BiSbSe$_2$Te (R3m), two-dimensional crystal, 2 layers; r2SCAN+rVV10; electron effective mass: 0.11 m_e